DFT results

Calculations on the cesium iron oxide CsFeO2 (space group Pnma, #62) with r2SCAN+U yield a volume of 18.9 Å³/atom.

Calculations on CaLu2(NO3)8 (space group I-4, #82) with hybrid DFT (HSE06) yield a calculated direct gap E_g^dir of 5.75 eV, a calculated density of 2.14 g cm⁻³ and a formation energy with respect to competing phases of 6 meV atom⁻¹.

With r2SCAN+DMFT at 600 K with a fixed double counting, we obtain for the niobium aluminum carbide Nb3Al2C (space group P4_132, #213) a percentage of magnetic-ion-derived states at the poorer edge of the DMFT gap E_g, reported as 0 if E_g is zero or set by a wide band of 0.00 %.

With DFT (r2SCAN), we obtain for the scandium magnesium silicide Sc4MgSi2 (space group P4/nmm, #129) a magnetization M of 0.00 μB per atom.

Calculations on the (110) surface of SrMn3O4 (space group P-43m) with DFT (r2SCAN) yield an ionization potential (IP) of 3.26 eV.

With DFT (r2SCAN), we obtain for the (10-11) surface of SrSn2 intermetallic (space group P-3m1, #164) a surface energy σ of 0.61 J m-2.

Calculations on the (012) surface of K3BSe3 (space group P2_1/m, #11) with r2SCAN+rVV10 yield a surface energy σ of 0.28 J m-2.

Calculations on the zinc aluminum tantalum sulfide ZnAl2TaS6 (space group R-3m, #166) with r2SCAN+rVV10 yield a calculated density of 4.13 g cm⁻³, a formation energy with respect to competing phases of 122 meV atom⁻¹, an E_coh per atom of 4.69 eV atom⁻¹ and a density of states at the Fermi level of 0.24 per eV per atom.

With r2SCAN+rVV10, we obtain for the strontium lead telluride Sr4PbTe5 (space group I4/m, #87) a bulk modulus K of 38 GPa.

Calculations on TeSe2 (space group C2) with r2SCAN+rVV10 yield a magnetization M of 0.00 μB per atom.

With DFT (r2SCAN), we obtain for Nd2Tb4O8(O2) (space group C2/m, #12) a calculated density of 7.99 g cm⁻³ and a formation energy with respect to competing phases of 41 meV atom⁻¹.

With r2SCAN+rVV10, we obtain for the copper tin oxide Cu4SnO4 (space group Pcca, #54) a calculated VBM–CBM gap of 0.39 eV.

With r2SCAN+rVV10, we obtain for MgCoCuZn2As3 (space group P-3m1, #164) a largest local moment of 1.76 μ_B, a μ_0M of 0.00 T, a magnitude of the spin polarization at the Fermi level of 0.00 % and an energy gain of the FM state over the most stable alternative spin configuration of -25 meV per magnetic atom.

Calculations on Na-ordered P2-NaCo2O4 with r2SCAN+U yield a magnetization M of 0.00 μB per atom.

With DFT (r2SCAN), we obtain for BaCr5Fe3 intermetallic (space group P-3m1, #164) (remark: the magnetic order is undecided) a largest local moment of 3.16 μ_B, a μ_0M of 0.32 T and a magnitude of the spin polarization at the Fermi level of 42 %.

Calculations on the (001) surface of AgZrNS (space group Pmmn, #59) with DFT (r2SCAN) yield a surface energy σ of 0.59 J m-2.

Calculations on the cobalt ruthenium arsenide CoRuAs4 (space group P2/m, #10) with DFT (r2SCAN) yield a calculated density of 7.90 g cm⁻³, a formation energy with respect to competing phases of 21 meV atom⁻¹ and an E_coh per atom of 4.09 eV atom⁻¹.

Calculations on the iron zirconium oxide FeZrO4 (space group P2_1/c, #14) with r2SCAN+U yield a volume of 11.3 Å³/atom.

Calculations on Fe5CoSn2 (space group Amm2) with DFT (r2SCAN) yield a modulus of rigidity of 57 GPa and a Young's modulus E of 147 GPa.

With DFT (r2SCAN), we obtain for the ruthenium germanide Ru3Ge2 (space group P2/m, #10) a calculated density of 10.85 g cm⁻³, a formation energy with respect to competing phases of 98 meV atom⁻¹, an E_coh per atom of 5.45 eV atom⁻¹ and a density of states at the Fermi level of 0.54 per eV per atom.

Calculations on GeTa2Te6 (space group C2/m, #12) with r2SCAN+rVV10 yield a volume of 27.0 Å³/atom.

Calculations on the lithium molybdenum oxide LiMoO3 (space group R3c, #161) (bands: r2scan, kelvin: 600) with r2SCAN+DMFT on the frontier bands at 600 K, paramagnetic yield an E_g from paramagnetic frontier-band DMFT of 0.0 eV and a long-time local moment m_z (frontier-band DMFT, PM phase) of 0.2 μ_B.

With DFT (r2SCAN), we obtain for Co4Sn intermetallic (space group I4/m, #87) a largest local moment of 1.76 μ_B, a μ_0M of 1.22 T, a magnitude of the spin polarization at the Fermi level of 42 % and an energy gain of the FM state over the most stable alternative spin configuration of 43 meV per magnetic atom.

With the Wannier-Mott model (on r2SCAN's masses and permittivity), we obtain for C6H2O2N4Se9S2 (space group C2, #5) (remark: by the Wannier-Mott model) a calculated exciton binding energy included in the optical gap of 0.23 eV.